Calculated properties

With DFT-PBEsol, we obtain for Mn2IrGe (F-43m) an electronic DOS in a window of about ±0.4 eV centered on the Fermi energy of 0.708 states/eV per atom, a spin polarization near the Fermi level of 79.63 % and a largest atomic spin magnetic moment of 2.879 Bohr magnetons.
With PBE+D3, we obtain for the neutral point defect Al_In in hexagonal ordered InGa0.5Al0.5O3 (No. 187) (pure-element reservoirs, 30-atom supercell) (remark: doubtful: it includes the strain energy of another functional's geometry) a formation enthalpy of -3.11 eV.